Calculations on F$_3$FeNa in Cmcm with LDA yield a net spin moment of 0.80 μB/atom.

With HSE06, we obtain for AgCoCuNi in Pmm2 (+1% [001] uniaxial strain) a net spin moment of 0.68 μB/atom.

Calculations on NiCo2 in Fd-3m (on the lattice of RhCo2) with PBEsol+SOC yield a net spin moment of 1.37 μB/atom.

With PBEsol+SOC, we obtain for MgMn$_5$Te$_6$ in P3m1 a net spin moment of 2.08 μB/atom.

Calculations on Ga$_4$La$_2$MnNi$_3$ in P-4m2 with PBEsol+SOC yield a net spin moment of 0.27 μB/atom.

With r2SCAN, we obtain for ScFeSb in P63mc (spins alternating (11-20) planes) a net spin moment of 0.00 μB/atom.

Calculations on AlNb$_2$O$_8$V in Cm (AFM, alternating (110) planes) with r2SCAN yield a net spin moment of 0.00 μB/atom.

Calculations on Cl$_2$Cr$_2$OTe in Pmmn (under 1 GPa) with HSE12 yield a net spin moment of 1.06 μB/atom.

Calculations on CuGdOSe in P4/nmm with PBEsol+SOC yield a net spin moment of 1.74 μB/atom.

With HSE06, we obtain for a 2D sheet of Br$_2$CoCrS$_2$ (uniaxial strain of +2% parallel to the shortest primitive vector) a net spin moment of 0.50 μB/atom.

With PBEsol, we obtain for Sr3NiAs2O9 in P-3m1 a net spin moment of 0.14 μB/atom.

With r2SCAN+rVV10, we obtain for CoTeMoO6 in P21212 (remark: not the ground state) a net spin moment of 0.33 μB/atom.

Calculations on S$_5$Se$_3$Sn$_2$V$_2$ in Pm with r2SCAN+D3(BJ) yield a net spin moment of 0.15 μB/atom.

Calculations on CuGa$_2$In$_2$O$_8$Zn in Pm (+2% [010] uniaxial strain) with MS0 yield a net spin moment of 0.07 μB/atom.

Calculations on Al$_2$Co$_5$V in R-3m with HISS (remark: doubtful: the run may have ended in a false, metastable or unconverged electronic or spin state) yield a net spin moment of 0.38 μB/atom.

With OFR2, we obtain for Cu$_2$Fe$_3$Ir$_3$ in Cmmm a net spin moment of 1.15 μB/atom.